DFT results

formula  space group  system  method  lowest static frequency in the superlattice at 300 K by SCPH in a potential corrected to r2SCAN [cm⁻¹]  static frequency of the softest mode that doubles the cell at 300 K by SCPH in a potential corrected to r2SCAN [cm⁻¹]  static frequency of the lowest optical mode at Γ at 300 K by SCPH in a potential corrected to r2SCAN [cm⁻¹]  anharmonicity σ, with zero-point motion, at 300 K by SCPH in a potential corrected to r2SCAN  volume at 300 K by SCPH in a potential corrected to r2SCAN [Å³ per atom]  vibrational free energy at 300 K by SCPH in a potential corrected to r2SCAN [meV per atom]
LiFe7Co16Sn7P  F-43m  temperature: 300  self-consistent phonons (a learned potential corrected by r2SCAN, on DFT's structure as the potential relaxed it when warm)  62  62  100  0.17  13.03  -4.3
Zr19TiSnSb12N3  P312  temperature: 300  self-consistent phonons (a learned potential corrected by r2SCAN, on DFT's structure as the potential relaxed it when warm)  13  13  40  0.20  20.72  -21.8